## N-on-O substitutional defect near the amorphous HfO₂/amorphous In₂O₃ heterointerface, 2.3 Å from interface 1 on the amorphous In₂O₃ side
TASK results
remark: one site in one model; shallow levels aren't counted; includes a wider rearrangement of the stack
energetically favored charge state with the Fermi level at the top of the valence band of amorphous In₂O₃: 5 e
stable charge state with the Fermi level at the conduction band minimum of a-In₂O₃: -1 e